When the (101̄0) surface of WN (space group P6₃mc) (10.0 Å thick film) is calculated with PBE (remark: doubtful: it includes the strain energy of another functional's geometry), the surface energy per unit area is 1.0 J m⁻².

We ran MACE-MPA-0 (machine-learned potential) on the (112̄0) surface of LiMg₇ (space group P6̄m2) (4.8 Å thick film) and found that its surface energy per unit area is 0.7 J m⁻².

When the (110) surface of L10 MnGa (3.8 Å thick film) is calculated with CHGNet 0.3.0 (machine-learned potential), the surface energy per unit area is 0.8 J m⁻².

When the (100) surface of Mg4ZnO5 (space group C2/m) (12.9 Å film) is calculated with SCAN (remark: doubtful: it includes the strain energy of another functional's geometry), the surface energy per unit area is 3.3 J m⁻².

We ran PBE on the (001) surface of Ti₃CuAl₂ (space group P2/m) (13.6 Å thick film) and found that its surface energy per unit area is 1.7 J m⁻².

When the (112̄0) surface of CuPt-ordered InGaAs₂ (space group R3m) (8.4 Å thick film) is calculated with PBE, the surface energy per unit area is 0.4 J m⁻².

We ran PBE on the (010) surface of PtNiGe₂ (space group Pmc2₁) (17.9 Å thick film) (remark: doubtful: it includes the strain energy of another functional's geometry) and found that its surface energy per unit area is 1.6 J m⁻².

We ran r2SCAN on the (100) surface of Ru₃Ga (space group I4/mmm) (3.7 Å thick film) and found that its surface energy per unit area is 2.3 J m⁻².